We ran r2SCAN+rVV10 on the etch step (*Si)SiHF2 + HCl(g) → *SiH + SiHClF2(g) (HCl breaking the last Si-Si back bond) on Si(111), with one H on each top Si atom (1.15 nm² cell) (remark: its k-points omit Γ, so the gap may be too wide) and found that its lowest unoccupied energy level of the slab relative to vacuum after the reaction step and removal of any gaseous product is -3.62 eV.